Simulation summary

1. wurtzite AlN in P63mc, Sb on N's site, charge +2, spin 1, about Cs symmetry, nucleus: N with 4 Al at 1.87 to 1.91 Å, 2.99 Å from the atom with the most spin, mean of 2 alike: HSE06 hybrid DFT ¹⁴N isotropic hyperfine coupling constant 9.31 MHz, axial part b of the ¹⁴N hyperfine interaction (A∥ = a_iso + 2b) 3.07 MHz, e²Qq/h (¹⁴N) -0.40 MHz, η_EFG 0.24, spin density integrated over the atom's Voronoi cell 0.119 electrons, integrated s spin density inside the atomic PAW sphere 0.008 electrons
2. GaN (gallium nitride), Al–Zn complex (AlGa–ZnGa), charge 0, spin 1/2, about C1 symmetry, nucleus: N with 3 Ga at 1.95 Å and 1 Zn at 2.24 Å, with the most spin: DD-PBE0 on HSE06 geometries ¹⁴N isotropic hyperfine coupling constant 19.0 MHz, axial part b of the ¹⁴N hyperfine interaction (A∥ = a_iso + 2b) 25.0 MHz, e²Qq/h (¹⁴N) 3.32 MHz, spin density integrated over the atom's Voronoi cell 0.518 electrons